DFT results

## YScIn2 [Fm-3m]
DFT (r2SCAN) results
mean atoms-in-molecules (AIM) charge on Y: 1.39 e
mean atoms-in-molecules (AIM) charge on Sc: 1.32 e
mean atoms-in-molecules (AIM) charge on In: -1.35 e

## Y6Ag3Al [P21/m]
DFT (r2SCAN) results
mean atoms-in-molecules (AIM) charge on Y: 1.34 e
mean atoms-in-molecules (AIM) charge on Ag: -1.95 e
mean atoms-in-molecules (AIM) charge on Al: -2.22 e